First-principles data

1. pristine molybdenum (110) substrate, Al atom (in C3H11AlN; bonded to 2 H and N, and to 3 Mo of the surface) of reacted AlH3(NMe3) (split into C3H11AlN (on Mo) and H (on Mo)), coverage 0.89 per nm²: PBEsol ΔSCF on r²SCAN+rVV10 geometries (remark: its lab check passed, but had no case like this; its calibration, in a metal, may not carry over; other products may be lower) EB(Al 2p3/2) (EF = 0, calibrated to one experimental line) 72.94 eV